{"formula": "a (001) superlattice of rock-salt SrO and BaO", "case": "1 and 1 cation planes in turn, stress-free, space group P4mm, pseudocubic axes a ≤ b", "xc": "DFT-LDA", "remark": "the same calculation in r2SCAN+rVV10 missed its lab check; functionals disagree on whether it's polar; the cell is polar, so this may be a frozen ferroelectric's response", "soft-mode frequency along a [cm-1]": 93, "soft-mode frequency along b [cm-1]": 93, "soft-mode frequency along c [cm-1]": 189, "soft-mode share of the ionic permittivity along a": 0.24, "soft-mode share of the ionic permittivity along b": 0.24, "soft-mode share of the ionic permittivity along c": 0.82}
{"formula": "Σ3 (111)[1-10] symmetric tilt grain boundary in bcc W", "case": "pulled along its normal at 0 K with the lateral lattice held, 30-site bicrystal 4.5 Å across at its narrowest with boundaries 14 Å apart, 520 eV cutoff, strain counted from the clean bicrystal's length", "xc": "r2SCAN meta-GGA", "distance between the W-W neighbours that the load stretches most (at the highest stress) [Å]": 3.85, "radius of the largest void, to the nearest nucleus (at the highest stress) [Å]": 2.6, "largest lateral slip between neighbouring atoms (at the highest stress) [Å]": 0.0}
{"formula": "a-Ta2O5 (4.7 OH/nm²)", "case": "inhibitor layer of trimethoxy(propyl)silane (bound by Si(nPr)(OMe)3 + H* → SiC5H13O2* + CH4O), 1.27 nm² cell", "xc": "r2SCAN+rVV10", "remark": "this method missed its lab check on layers' densities and losses; one patch of a glass that a learned potential made; the slab has a lower form", "reaction energy per added molecule (from 0 to 0.8 per nm²) [eV]": -1.30, "reaction energy per added molecule (from 0.8 to 1.6 per nm²) [eV]": -1.02, "reaction energy per added molecule (from 1.6 to 2.4 per nm²) [eV]": -0.68}
{"formula": "gas-phase dissociative electron attachment e⁻ + NHMe → CH3⁻ + NH", "case": "parent molecule: methylaminyl radical", "xc": "CCSD(T)//ωB97X-D3(BJ)", "remark": "not checked against measurements", "thermochemical threshold energy at 0 K [eV]": 3.20}
{"formula": "amorphous multicomponent oxide with In, Ga and Zn cations in a mole ratio of 5:1:3", "case": "O atom (bonded to 3 In and 1 Zn at 2.03 to 2.34 Å), defect-free, quenched sample 4", "xc": "LAK on r2SCAN geometries", "remark": "such values missed their lab check; a learned potential made the glass; the sign means little, as η is near 1", "quadrupole coupling C_Q of ¹⁷O [MHz]": 1.32}
{"formula": "the second transition state in the aqueous cleavage of the Si-O bond of Si(OH)F2-OSiH3 (a cluster model of SiO2) by water (helped by acetic acid)", "case": "3 further explicit waters, etchant at 1 mol/L, associative path; at this point: 2 H transfers", "xc": "ωB97M-V/SMD//B3LYP-D4", "Si-O Wiberg bond order (bond to the leaving group)": 0.66, "intrinsic atomic orbital charge on the central Si [e]": 1.97, "intrinsic atomic orbital charge on the leaving O [e]": -1.01}
{"formula": "an N dangling bond (backed by three Ga) near the interface of Al2O3 on Al0.25Ga0.75N(0001)", "case": "1.2 Å into the Al0.25Ga0.75N from interface 2, the N face, (000-1), of Al0.25Ga0.75N against Al2O3", "xc": "HSE06 hybrid DFT", "remark": "one site in one model; shallow levels aren't counted", "stable charge with the Fermi level at the VBM of Al0.25Ga0.75N [e]": 0.00, "stable charge with the Fermi level at the CBM of Al0.25Ga0.75N [e]": -1}
{"formula": "gas-phase reaction Hf(MeCp)2Me(OMe) + NH3 → Hf(MeCp)2(NH2)(OMe) + CH4", "xc": "PBE0-D3(BJ)", "remark": "not checked against measurements", "reaction enthalpy at 298 K [kJ/mol]": -86.5, "reaction entropy at 298 K and 1 bar [J/(mol K)]": -12}